Calculated properties

## La2Ir2Te (P63/mmc)
r2SCAN+rVV10 results
5d-projected local density of states at the Fermi level per eV per lanthanum atom: 0.12
4f-projected local density of states at the Fermi level per eV per lanthanum atom: 0.025
5d-projected local density of states at the Fermi level per eV per iridium atom: 0.49
5s-projected local density of states at the Fermi level per eV per tellurium atom: 0.002
5p-projected local density of states at the Fermi level per eV per tellurium atom: 0.028